Simulation summary

With r²SCAN+rVV10, we obtain for indium at the molybdenum position (In_Mo) in scheelite-type barium molybdate (1 in 4) a net magnetic moment of the simulation cell (spin only) of 3 μ_B and a largest atomic spin magnetic moment of 0.841 μ_B.